Computed values

NbCo<sub>4</sub>Ga (space group F-43m); HSE06 (remark: without LO-TO splitting); top optical phonon 398 cm⁻¹